| Formula | System | Method | Remark | Ground-state Bader charge of Al [e] | Bader charge on core-ionised Al, counting the hole's positive charge [e] |
|---|---|---|---|---|---|
| clean (0001)-oriented α-Al₂O₃ surface | surface Al atom (bonded to 3 O, and to F of the adsorbate; 0.5 Å above the adsorbate-free surface's top heavy atom; one of 2 alike) beside reacted SiF2 (split into Si (on O) and 2 × F (on Al)), coverage 0.73 per nm² | r²SCAN on r²SCAN+rVV10 geometries | other products may be lower | 2.49 | 3.00 |